Computed values

diamond cubic Si [Fd-3m, cubic], Pt–Se complex (Pt(Si)–Se(Si)), charge 0, spin 1, about C3v symmetry, nucleus: Se with 3 Si at 2.42 Å and 1 Pt at 2.50 Å, part of the defect, 2.5 Å from the atom with the most spin by hybrid DFT (HSE06) (remark: the ground state is unsure; sensitive to the k-mesh; rough, as it's sensitive to the k-mesh; the isotropic part lacks core polarization; in a test radical the isotropic part was over 25% off the all-electron value) => principal value of A(⁷⁷Se) with the smallest absolute value -30.3 MHz, intermediate-magnitude principal value of the ⁷⁷Se hyperfine tensor -30.3 MHz, largest-magnitude principal value of the ⁷⁷Se hyperfine tensor -39.2 MHz